Calculated properties

Fe3Ni6Ga (No. 65); DFT-r2SCAN; maximum on-site magnetic moment: 3.06 Bohr magnetons; magnetisation μ0M: 1.25 T; absolute spin polarisation at the Fermi level: 45 %; ferromagnetic stabilization energy relative to the lowest competing magnetic order: 9 meV per magnetic atom
CaFe2O4-type SrSc2O4 (100) surface; DFT-r2SCAN; γ_surf: 1.21 J m⁻²